Computed values

DFT-PBEsol predicts that TaWMoSi₆ [#42] has a lowest optical phonon at the zone centre (negative if imaginary) of 130.8 cm⁻¹, an electron-phonon coupling constant λ of 0.223 and an electrons' mean free path at 300 K of 11.62 nm.
DFT-PBEsol predicts that hexagonal Ni₃Sn (+2.4% uniaxial deformation along [11̄00], cell otherwise fixed) has a lowest optical phonon at the zone centre (negative if imaginary) of 96.55 cm⁻¹.
AM05 gives LiSr₂AgO₄ [#123] (ε_[001] = -1.5%, uniaxial) a lowest optical phonon at the zone centre (negative if imaginary) of 110.4 cm⁻¹.
DFT-PBEsol predicts that C15 NbCo₂ (ε_[111] = +3%, uniaxial) has a lowest optical phonon at the zone centre (negative if imaginary) of -83.16 cm⁻¹.